Simulation summary

monoclinic V$_{2}$O$_{5}$ (space group P2$_{1}$/m) by r2SCAN+U+rVV10 → density ρ 3.54 g/cm³, decomposition energy (negative if stable) 23 meV atom⁻¹ [experiment: V2O5 (orthorhombic, Pmmn): density 3.36 g/cm³]